Relaxed structures from a DFT study of Ge on Zr's site next to Ge on Zr's site in ZrO2 (P21/c)

They can include metastable forms and reference structures, such as a clean host or a free molecule. Learned potentials proposed many of the starting structures, and made any amorphous part.

A periodic cell (Ge2O96Zr46, charge +1, net moment 1 μB), relaxed in r2SCAN:
144
Lattice="-4.2817 -10.4501 -5.2588 4.2817 -10.4501 5.2588 -11.1779 5.2251 5.2588" pbc="T T T"
Ge -3.19 -10.233 -3.499
O -4.771 -9.207 -2.924
O -4.498 -6.594 -2.495
O -4.455 -11.805 -2.42
O -7.724 -9.508 -1.857
O -2.623 -14.817 -1.803
O -2.614 -9.614 -1.822
O -2.598 -4.313 -1.837
Zr -6.036 -10.683 -1.518
Zr -6.042 -5.435 -1.508
Zr -3.802 -13.298 -1.08
Zr -8.957 -8.056 -1.095
Zr -3.79 -8.045 -1.12
O -2.075 -17.461 -0.824
O -2.064 -12.207 -0.785
O -7.255 -12.144 -0.776
O -12.403 -6.923 -0.774
O -7.248 -6.931 -0.785
O -2.086 -6.94 -0.818
O -5.367 -9.157 -0.178
O -0.224 -14.459 -0.11
O -5.383 -14.416 -0.107
O -10.554 -9.165 -0.112
O -0.258 -9.166 -0.127
O -10.563 -3.964 -0.112
O -5.333 -3.92 -0.137
O -0.211 -3.851 -0.128
O -10.063 -6.493 0.124
O -4.904 -6.473 0.127
O -4.921 -11.72 0.16
O -15.075 -6.143 0.465
O -3.047 -13.963 0.838
O -8.196 -8.747 0.803
O -3.048 -8.716 0.793
O -13.561 -3.63 0.83
O -8.205 -3.504 0.803
O -2.991 -3.423 0.771
Zr -1.362 -18.111 1.109
Zr -1.336 -12.859 1.125
Zr -6.493 -12.847 1.116
Zr -11.646 -7.604 1.115
Zr -6.481 -7.607 1.108
Zr -1.34 -7.589 1.101
Zr -11.717 -2.437 1.108
Zr -6.485 -2.382 1.099
Zr -1.274 -2.275 1.138
Zr -4.248 -15.473 1.532
Zr 0.883 -15.49 1.524
Zr -9.411 -10.238 1.529
Zr -4.244 -10.223 1.526
Zr 0.853 -10.199 1.488
Zr -9.405 -5.001 1.521
Zr -4.219 -4.952 1.504
Zr 0.898 -4.973 1.532
Zr -4.258 0.225 1.533
O -2.519 -16.603 1.828
O -2.517 -11.334 1.826
O -7.693 -6.122 1.835
O -2.522 -6.084 1.809
O -7.691 -0.877 1.82
O -7.71 -11.375 1.86
O -12.849 -6.076 1.879
O -2.546 -0.9 1.868
O -5.823 -14.345 2.515
O -0.648 -14.339 2.521
O -10.981 -9.113 2.515
O -5.828 -9.118 2.496
O -0.665 -9.096 2.509
O -10.998 -3.889 2.508
O -5.817 -3.875 2.487
O -0.663 -3.857 2.51
O -5.821 1.344 2.516
O -5.358 -17.019 2.744
O -0.198 -6.562 2.745
O -10.53 -1.336 2.739
O -5.356 -1.329 2.745
O -10.516 -11.818 2.75
O -5.362 -11.8 2.773
O -0.181 -11.786 2.752
O -10.514 -6.579 2.752
O -5.351 -6.557 2.764
O -8.632 -14.774 3.392
O -3.488 -14.798 3.441
O -3.486 -9.553 3.426
O 1.67 -9.599 3.381
O -8.662 -4.341 3.434
O -3.469 -4.299 3.4
O -8.659 0.928 3.432
O -8.657 -9.59 3.451
Zr -6.921 -15.9 3.727
Zr -12.077 -10.702 3.728
Zr -1.774 -10.674 3.739
Zr -6.934 -5.452 3.734
Zr -1.767 -5.437 3.731
Zr -12.062 -0.185 3.736
Zr -6.931 -0.202 3.728
Zr -6.96 -10.722 3.756
Zr -12.031 -5.475 3.772
Zr -9.905 -13.4 4.122
Zr 0.467 -8.071 4.145
Zr -9.843 -2.816 4.135
Zr -4.685 -2.827 4.144
Zr -4.693 -13.293 4.161
Zr 0.538 -13.238 4.152
Zr -9.838 -8.085 4.159
Zr -4.697 -8.068 4.152
Zr -9.817 2.436 4.151
O 2.382 -12.045 4.43
O -8.131 -1.712 4.422
O -8.188 -12.251 4.489
O -2.974 -12.17 4.457
O -8.131 -6.959 4.467
O -2.982 -6.928 4.457
O 3.896 -9.532 4.795
O -6.274 -9.201 5.133
O -1.116 -9.181 5.136
O -6.258 -3.955 5.1
O -10.968 -11.823 5.388
O -5.846 -11.755 5.397
O -0.615 -11.711 5.372
O -10.921 -6.509 5.387
O -5.812 -6.518 5.438
O -0.625 -6.51 5.372
O -5.795 -1.258 5.367
O -10.955 -1.216 5.37
O 1.224 -8.752 6.034
O -3.93 -8.744 6.045
O -9.115 -3.468 6.045
O -3.923 -3.53 6.036
O -9.093 -8.735 6.078
O -9.103 1.787 6.084
Zr -7.377 -2.377 6.34
Zr -7.388 -7.63 6.38
Zr -2.221 -7.619 6.355
Zr -5.137 -10.24 6.768
Zr -5.143 -4.991 6.778
O -8.58 -11.362 7.097
O -3.455 -6.166 7.117
O -8.565 -6.061 7.082
O -8.555 -0.858 7.063
O -6.724 -3.87 7.681
O -6.68 -9.08 7.755
O -6.407 -6.468 8.185
Ge -7.988 -5.442 8.759

A periodic cell (Ge2O96Zr46), relaxed in r2SCAN:
144
Lattice="-4.2817 -10.4501 -5.2588 4.2817 -10.4501 5.2588 -11.1779 5.2251 5.2588" pbc="T T T"
Zr -3.428 -10.258 -3.803
O -4.969 -8.77 -3.031
O -4.531 -11.692 -2.435
O -4.323 -6.331 -2.271
O -2.708 -9.557 -1.87
O -2.539 -4.238 -1.865
O -2.623 -14.792 -1.812
O -7.778 -9.529 -1.843
Zr -6.117 -10.677 -1.485
Zr -6.007 -5.443 -1.472
Zr -3.812 -7.995 -1.159
Zr -3.826 -13.267 -1.094
Zr -8.966 -8.043 -1.092
O -2.105 -12.177 -0.805
O -7.274 -12.148 -0.763
O -12.408 -6.941 -0.789
O -7.256 -6.923 -0.769
O -2.072 -6.936 -0.797
O -2.12 -17.44 -0.726
O -5.372 -9.165 -0.192
O -0.216 -14.493 -0.103
O -5.377 -14.416 -0.107
O -10.528 -9.178 -0.116
O -0.265 -9.182 -0.144
O -10.545 -3.96 -0.135
O -0.233 -3.996 -0.111
O -5.333 -3.923 -0.126
O -10.07 -6.498 0.125
O -4.933 -11.733 0.161
O -4.939 -6.488 0.202
O 0.039 -17.169 0.302
O -13.406 -3.546 0.747
O -3.007 -3.468 0.745
O -3.03 -13.984 0.789
O -8.193 -8.759 0.794
O -3.056 -8.714 0.784
O -8.183 -3.535 0.772
Ge -1.542 -18.047 1.02
Zr -6.495 -12.86 1.134
Zr -1.334 -12.841 1.117
Zr -11.65 -7.622 1.113
Zr -6.498 -7.609 1.127
Zr -1.344 -7.604 1.097
Zr -11.687 -2.395 1.075
Zr -6.479 -2.386 1.099
Zr -1.294 -2.342 1.118
Zr -4.21 -15.484 1.519
Zr -9.412 -10.229 1.544
Zr -4.242 -10.211 1.505
Zr 0.866 -10.218 1.484
Zr -9.417 -5.003 1.526
Zr -4.228 -4.961 1.519
Zr 0.904 -5 1.526
Zr -4.236 0.234 1.53
Zr 0.858 -15.505 1.57
O -2.403 -16.669 1.84
O -2.528 -11.345 1.827
O -12.833 -6.097 1.823
O -2.521 -6.088 1.824
O -7.689 -0.901 1.82
O -7.707 -11.371 1.853
O -7.709 -6.138 1.857
O -2.546 -0.879 1.853
O -5.796 -14.362 2.496
O -0.65 -14.269 2.527
O -10.985 -9.116 2.528
O -5.812 -9.119 2.493
O -0.648 -9.104 2.499
O -11 -3.875 2.492
O -5.82 -3.874 2.501
O -0.645 -3.837 2.524
O -5.826 1.352 2.502
O -5.349 -17.01 2.746
O -10.516 -1.328 2.739
O -10.531 -11.785 2.828
O -5.361 -11.809 2.767
O -0.182 -11.752 2.752
O -10.518 -6.564 2.762
O -5.364 -6.556 2.8
O -0.205 -6.563 2.762
O -5.347 -1.326 2.754
O -8.629 -14.751 3.389
O -3.453 -14.797 3.381
O 1.72 -9.562 3.396
O -8.627 -9.537 3.427
O -3.472 -9.542 3.414
O -8.648 -4.318 3.41
O -3.464 -4.286 3.406
O -8.639 0.907 3.413
Zr -6.937 -15.907 3.731
Zr -6.945 -10.703 3.749
Zr -1.774 -10.675 3.738
Zr -6.946 -5.455 3.75
Zr -12.126 -5.436 3.704
Zr -1.772 -5.438 3.74
Zr -12.065 -0.211 3.733
Zr -6.944 -0.2 3.733
Zr -12.113 -10.7 3.771
Zr -9.924 -13.375 4.148
Zr -4.675 -13.309 4.143
Zr 0.545 -13.229 4.134
Zr 0.46 -8.078 4.13
Zr -9.855 -2.824 4.136
Zr -9.847 -8.073 4.166
Zr -4.696 -8.067 4.163
Zr -4.709 -2.834 4.158
Zr -9.876 2.427 4.194
O 2.336 -12.017 4.436
O -8.197 -12.164 4.47
O -2.965 -12.173 4.45
O -8.15 -6.928 4.493
O -2.977 -6.922 4.466
O -8.137 -1.707 4.451
O -11.394 -14.836 4.879
O -6.266 -9.19 5.14
O -1.065 -9.177 5.133
O -6.263 -3.964 5.117
O -5.812 -11.743 5.378
O -0.623 -11.706 5.378
O -10.958 -6.511 5.38
O -0.62 -6.508 5.383
O -10.927 -1.286 5.387
O -5.805 -1.276 5.407
O -5.812 -6.523 5.453
O -10.748 3.695 5.64
O -3.902 -8.755 6.034
O -9.098 -3.509 6.023
O -3.924 -3.538 6.039
O -9.005 1.627 6.044
O -9.1 -8.724 6.07
O 1.275 -8.699 6.052
Zr -7.406 -7.626 6.402
Zr -2.215 -7.609 6.368
Zr -7.392 -2.385 6.361
Zr -5.121 -10.228 6.785
Zr -5.156 -4.996 6.795
O -8.576 -11.35 7.087
O -3.45 -6.16 7.116
O -8.564 -6.059 7.118
O -8.598 -0.944 7.146
O -6.732 -3.862 7.704
O -6.67 -9.068 7.769
O -6.395 -6.457 8.17
Ge -7.943 -5.417 8.813

A periodic cell (Ge2O96Zr46, charge -2), relaxed in r2SCAN:
144
Lattice="-4.2817 -10.4501 -5.2588 4.2817 -10.4501 5.2588 -11.1779 5.2251 5.2588" pbc="T T T"
Zr -3.42 -10.279 -3.738
O -4.859 -9.265 -2.568
O -4.511 -11.836 -2.43
O -4.345 -6.431 -2.356
O -2.607 -14.769 -1.825
O -7.798 -9.579 -1.797
O -2.517 -9.501 -1.848
O -2.553 -4.262 -1.846
Zr -6.033 -10.637 -1.493
Zr -6.013 -5.454 -1.529
Zr -3.81 -13.297 -1.089
Zr -3.827 -8.068 -1.134
Zr -8.955 -8.048 -1.103
O -2.134 -17.356 -0.813
O -7.247 -12.206 -0.801
O -2.1 -12.157 -0.793
O -12.404 -6.951 -0.798
O -7.237 -6.95 -0.797
O -2.071 -6.941 -0.802
O -5.395 -14.403 -0.114
O -0.283 -14.356 -0.115
O -10.527 -9.178 -0.126
O -0.238 -9.171 -0.124
O -10.552 -3.968 -0.119
O -0.232 -4.009 -0.105
O -5.345 -3.927 -0.141
O -5.415 -9.156 -0.048
O -10.066 -6.494 0.115
O -4.926 -11.702 0.158
O -4.935 -6.484 0.175
O -3.07 -13.92 0.835
O -8.222 -8.702 0.825
O -3.052 -8.728 0.797
O -13.465 -3.488 0.789
O -8.207 -3.497 0.807
O -3.026 -3.465 0.758
Ge -1.609 -18.048 1.01
Zr -6.498 -12.847 1.106
Zr -1.331 -12.833 1.11
Zr -11.64 -7.624 1.102
Zr -6.489 -7.611 1.131
Zr -1.343 -7.606 1.089
Zr -11.699 -2.404 1.08
Zr -6.478 -2.39 1.087
Zr -1.29 -2.36 1.134
Zr -4.237 -15.459 1.539
Zr 0.851 -15.513 1.507
Zr -9.403 -10.238 1.516
Zr -4.264 -10.214 1.546
Zr 0.879 -10.205 1.502
Zr -9.41 -5.005 1.524
Zr -4.24 -4.973 1.504
Zr 0.916 -5.009 1.531
Zr -4.247 0.216 1.532
O -2.522 -16.529 1.83
O -7.672 -11.32 1.811
O -2.523 -11.311 1.828
O -12.81 -6.112 1.832
O -7.688 -6.101 1.838
O -2.536 -6.101 1.814
O -7.679 -0.879 1.801
O -2.516 -0.851 1.826
O -5.832 -14.335 2.514
O -0.656 -14.291 2.519
O -10.967 -9.118 2.513
O -0.639 -9.102 2.508
O -10.97 -3.873 2.492
O -5.825 -3.88 2.49
O -0.668 -3.902 2.517
O -5.835 1.347 2.504
O -5.838 -9.1 2.551
O -5.364 -17.014 2.741
O -10.492 -11.824 2.671
O -0.176 -11.765 2.747
O -10.482 -6.577 2.75
O -0.217 -6.571 2.745
O -10.513 -1.332 2.747
O -5.354 -1.345 2.728
O -5.355 -11.795 2.768
O -5.361 -6.556 2.792
O -8.645 -14.766 3.408
O -3.494 -14.785 3.447
O -8.652 -9.576 3.448
O 1.723 -9.57 3.441
O -3.499 -9.549 3.444
O -8.652 -4.34 3.437
O -3.487 -4.322 3.41
O -8.651 0.888 3.431
Zr -6.947 -15.898 3.725
Zr -12.037 -10.681 3.731
Zr -1.777 -10.671 3.736
Zr -12.081 -5.44 3.723
Zr -6.938 -5.447 3.748
Zr -1.774 -5.44 3.729
Zr -12.08 -0.22 3.735
Zr -6.935 -0.2 3.717
Zr -6.952 -10.702 3.756
Zr 0.547 -13.243 4.126
Zr 0.467 -8.058 4.143
Zr -9.848 -2.821 4.143
Zr -4.682 -2.824 4.148
Zr -9.946 -13.34 4.162
Zr -4.696 -13.294 4.157
Zr -9.847 -8.068 4.167
Zr -4.711 -8.061 4.182
Zr -9.883 2.424 4.206
O -8.111 -12.249 4.412
O -2.968 -12.175 4.448
O 2.356 -12.043 4.425
O -8.12 -1.725 4.425
O -8.129 -6.945 4.481
O -2.993 -6.931 4.458
O -11.336 -14.886 4.886
O -1.163 -9.178 5.109
O -6.257 -3.961 5.119
O -10.76 -11.585 5.198
O -6.285 -9.193 5.167
O -5.782 -1.261 5.343
O -5.807 -11.733 5.393
O -0.616 -11.706 5.365
O -10.926 -6.479 5.384
O -0.651 -6.484 5.364
O -10.918 -1.29 5.385
O -5.815 -6.515 5.454
O -10.741 3.675 5.658
O -9.09 -3.494 6.046
O -8.999 1.631 6.043
O -9.11 -8.705 6.079
O -3.935 -8.726 6.065
O 1.058 -8.632 6.084
O -3.944 -3.511 6.063
Zr -7.362 -2.384 6.339
Zr -7.402 -7.625 6.409
Zr -2.21 -7.616 6.354
Zr -5.132 -10.228 6.798
Zr -5.157 -4.99 6.813
O -8.541 -11.315 7.057
O -3.446 -6.142 7.101
O -8.55 -6.048 7.122
O -8.564 -0.918 7.099
O -6.759 -3.875 7.719
O -6.678 -9.064 7.782
O -6.378 -6.47 8.162
Ge -7.922 -5.415 8.825
